Simulation summary

Task: estimate the transition-state theory on HSE06-D3(BJ)//r2SCAN+rVV10 (no better than guessing on published processes) result for the initial uptake of bis(ethylcyclopentadienyl)ruthenium after the inhibitor acetic acid (100 Pa; a full layer wherever it stays) on wurtzite CoO(0001) with 5.7 bridging OH per nm² (a model of cobalt's native oxide) versus methylated amorphous SiO2 (a model of SiOCH), with 2.8 Si-CH3 and 1.4 OH per nm² (precursor supplied at 10 Pa) (remark: r2SCAN+rVV10 missed its lab check on sticking probabilities; first steps on ideal surfaces, not a film's selectivity; one patch of a glass that a learned potential made; the limits are for a further step that takes 1 s or no time; the slab may have a lower form; this approach missed its lab check on selectivity; uptake on oxidised Co is rough).
Answer: lower limit of log10 of the uptake rate on oxidised Co over that on SiOCH (150 °C) -15.1, lower limit of log10 of the uptake rate on oxidised Co over that on SiOCH (250 °C) -15.7, lower limit of log10 of the uptake rate on oxidised Co over that on SiOCH (350 °C) -15.9, upper limit of log10 of the uptake rate on oxidised Co over that on SiOCH (150 °C) -2.9, upper limit of log10 of the uptake rate on oxidised Co over that on SiOCH (250 °C) -3.3 and upper limit of log10 of the uptake rate on oxidised Co over that on SiOCH (350 °C) -3.4